When the elementary step CH3CH2OH* + iPr-amd* → CH3CH2O* + HiPr-amd* over Co(0001) (HiPr-amd: N,N'-diisopropylacetamidine, iPr-amd: N,N'-diisopropylacetamidinate) is calculated with rev-vdW-DF2 (remark: not checked against measurements), the reaction energy (each species adsorbed separately) is -0.48 eV.
We ran transition-state theory on ωB97M-V//r2SCAN+rVV10 on the reaction O-H* + HfCp2Me2 → O-Hf(C5H5)2Me* + CH4 (HfCp2Me2 = bis(cyclopentadienyl)dimethylhafnium) at a full inhibitor layer of aniline (bound by aniline + OH* → C6H6N* + H2O; 4.2 per nm²) on amorphous HfO2 with 6.7 OH per nm² (1.19 nm² cell, gas at 10 Pa) (remark: not checked against measurements; from a constrained structure, not a true saddle; one patch of a glass that a learned potential made; the final products' energy is unknown; with estimated vibrations) and found that its log10 of the net rate per site in s⁻¹, ignoring competing reactions (150 °C) is -64.3, its log10 of the net rate per site in s⁻¹, ignoring competing reactions (250 °C) is -52.5 and its log10 of the net rate per site in s⁻¹, ignoring competing reactions (350 °C) is -44.5.
When Si solute at the Cu Σ5(310)[001] STGB (fcc) (solute coverage 1.24 atoms/nm²) is calculated with r²SCAN (remark: this method missed its lab check), the segregation energy from its most stable site in bulk Cu (negative if bound) (most stable site) is -0.35 eV.
We ran RPBE on BH3 on the bare CoSi2(111) surface, terminated by a complete Si-Co-Si trilayer (intact molecule, surface coverage 0.91 nm^-2) (remark: not checked against measurements) and found that its adsorption energy (against half a free B2H6 molecule) is -0.13 eV.
When gaseous AlH2(NMe2) (name: (dimethylamido)dihydridoaluminium) is calculated with B2GP-PLYP-D3(BJ)//ωB97X-D3(BJ) (remark: not checked against measurements), the adiabatic ionization energy is 8.11 eV.
When the gas-phase dissociation c-Si5H10⁺ → H9Si5⁺ (SMILES [SiH]1[SiH2][SiH2][SiH2][SiH2]1) + H (parent molecule: cyclopentasilane) is calculated with ωB97M-V//ωB97X-D3(BJ) (remark: not checked against measurements), the dissociation energy at 0 K is 1.53 eV.
We ran a collision-limit estimate on ωB97M(2)//PBE0-D3(BJ) on the gas-phase reaction BiMe2(SiMe3) → BiMe2 + SiMe3 (remark: not checked against measurements) and found that its log10 of an upper bound on the high-pressure rate constant in s⁻¹ (200 °C) is -6.9, its log10 of an upper bound on the high-pressure rate constant in s⁻¹ (300 °C) is -2.4 and its log10 of an upper bound on the high-pressure rate constant in s⁻¹ (400 °C) is 0.7.
We ran ωB97M-V//r2SCAN+rVV10 on the reaction O-H* + Ru(EtCp)2 → O-Ru(EtCp)* + EtCpH (Ru(EtCp)2 = bis(ethylcyclopentadienyl)ruthenium) on hydroxylated m-ZrO2(-111) with 4.5 bridging OH/nm² (lateral cell area: 1.33 nm²) (remark: r2SCAN+rVV10 missed its lab check on barriers) and found that its activation barrier (from the adsorbed state) is 2.20 eV and its transition-state energy (relative to the separated reactants) is 1.01 eV.